Computed values

crystal & symmetry & functional & remark & formation energy [eV/atom] \\
\hline
TiMoS2Te2 & P-6m2 & HSE & doubtful: it includes the strain energy of another functional's geometry & -0.78 \\
Pd$_3$Ge$_4$ & C2/m & MACE-MPA-0 (machine-learned potential) & - & -0.31 \\
Nb2WVO8 & Cmmm & r²SCAN & not the ground state & -2.58 \\
Ga$_5$NiCoLa & C2/c & r²SCAN & - & -0.50 \\
In$_2$AuAgTe$_8$ & P-1 & r²SCAN & doubtful: it includes the strain energy of another functional's geometry & -0.12 \\
Cu9InSn2 & P-6m2 & r²SCAN & doubtful: it includes the strain energy of another functional's geometry & 0.32 \\
HgBe$_3$S$_4$ & P-43m & PBEsol+D3(BJ) & - & -0.86 \\
BiSbTe$_3$ & C2/m & rSCAN & doubtful: it includes the strain energy of another functional's geometry & 0.01 \\